DFT results

compound, system, method, result
polar o-HfO₂ with 12.5% of the cations replaced by Sc and 3.12% of the O sites left vacant as compensation, "film constrained in plane to the (111) net of the polar phase, biaxially strained by +2%, own lowest-energy orientation, alloy modeled by one Hf₂₈Sc₄O₆₂ SQS", r2SCAN+rVV10, effective coordination number of Sc 6.0; average bond length of Sc 2.139 Å; effective coordination number of Hf 6.5; average bond length of Hf 2.132 Å; effective coordination number of O 3.4; average bond length of O 2.133 Å
Pbcn-Hf₀.₅Zr₀.₅O₂ containing 3.12 at.% Sc (cation basis) and 1.56 at.% F (anion basis), "fully relaxed, single Zr₁₆Hf₁₅ScO₆₃F SQS", r2SCAN+rVV10, effective coordination number of Sc 5.9; average bond length of Sc 2.095 Å; effective coordination number of Hf 5.8; average bond length of Hf 2.080 Å; effective coordination number of Zr 5.8; average bond length of Zr 2.095 Å